Formula, Symmetry, System, Theory, Remark, Result
AlGa3Sb3Bi, Pmm2, -, PBE+D3(BJ), doubtful: it includes the strain energy of another functional's geometry, energy of mixing from Ga4Sb3Bi and Al4Sb3Bi in the Pmm2 structure 6.198 meV/atom
GaSBr, -, "substitutional As impurity at the S site (As_S) in a sheet, doped with 12.5% arsenic", PBEsol+D3(BJ), -, work function 5.91 eV